CHF3 adsorbed on fluorinated monoclinic ZrO2(-111), with 18.0 F per nm², coverage 0.75 per nm², intact
functional: r²SCAN+rVV10
remark: the surface is metastable, as it has a lower form
shortest bond from adsorbate F to surface Zr: 2.61 Å
largest change in C-F bond length on adsorption: 0.052 Å
largest change in C-H bond length on adsorption: -0.003 Å

a-InZnO (In:Zn = 1:2), O atom (neighbours Zn at 1.91 Å (which has 4 O), Zn at 2.00 Å (4 O), In at 2.15 Å (5 O), In at 2.27 Å (4 O); 2.49 Å from the defect) at an O vacancy holding one H (charge 0; as H on metal; the missing O was bonded to 1 In and 3 Zn; nearest metals In at 1.9 Å, Zn at 1.9 Å, In at 2.4 Å, In at 2.6 Å and Zn at 3.2 Å)
functional: HSE06 on r²SCAN geometries
remark: a learned potential made the glass; it may ionize in a larger cell; this form is never the stable one in HSE06
net s spin on the atom (in its PAW sphere): 0.008 electrons
net p spin on the atom (in its PAW sphere): 0.070 electrons